Ti substituting for Co at the coincidence interface of Si-terminated CoSi2(111) with Ta-terminated WC-type TaN(0001), substituting for Co 1.1 Å from the interface plane, one solute atom per 0.86 nm², matched at 7:12 surface cells, rotated by 10.9°, TaN strained by -2.2% and -2.2%
functional: r²SCAN
remark: not checked against measurements; an idealized interface, with no sites tried inside the TaN; the solute relaxes over 1 Å off that site
segregation energy from its most stable form, off the lattice sites beside an empty Co site, in bulk CoSi2 (negative if bound): -0.48 eV

Mo substitution for Co at the Σ11 (113)[1-10] symmetric tilt GB in fluorite CoSi2, solute coverage of one atom per 0.94 nm²
functional: RPBE
remark: not checked against measurements
segregation energy from its most stable form, off the lattice sites beside an empty Co site, in bulk CoSi2 (negative if bound) (most stable site): -1.51 eV